Computed values

1. Ca2AgCuS2F2 (P-4m2): PBEsol 50th-percentile optical transition energy 5.419 eV
2. monoclinic Cu₂CaSiTe₃S (Pc): r2SCAN 50th-percentile optical transition energy 4.296 eV
3. delafossite silver aluminate (R3̄m), -0.75% uniaxial strain along [11-20]: r2SCAN 50th-percentile optical transition energy 5.380 eV, E(ε) − E(0) 0.621 meV/atom, tension-positive uniaxial stress -2.232 GPa
4. Ca3Al3Sn2VO14 (P321): optPBE-vdW 50th-percentile optical transition energy 6.295 eV
5. orthorhombic Ga₄BaO₇ (Pmn2₁): PBEsol 50th-percentile optical transition energy 9.198 eV
6. trigonal magnesium orthosilicate (Mg₂SiO₄) (P3̄m1), -2.25% uniaxial strain along [1-100]: MGGAC 50th-percentile optical transition energy 13.93 eV
7. orthorhombic ordered Ba₀.₅Ca₀.₅Mg₂As₂ (Cmmm): HSE06+BSE 50th-percentile optical transition energy 3.595 eV
8. trigonal IrMgRbCl₆ (P312): r2SCAN 50th-percentile optical transition energy 9.718 eV
9. Bi2LaInO6 (R3): r2SCAN 50th-percentile optical transition energy 6.528 eV
10. monoclinic CdGe₂Br₆ (C2/m), on the lattice of PbGe2Br6: Hartree-Fock 50th-percentile optical transition energy 12.28 eV
11. orthorhombic germane (GeH₄) (P2₁2₁2₁): mTASK 50th-percentile optical transition energy 12.71 eV
12. NaF5 (I41/amd), at 20 GPa: r2SCAN 50th-percentile optical transition energy 1.467 eV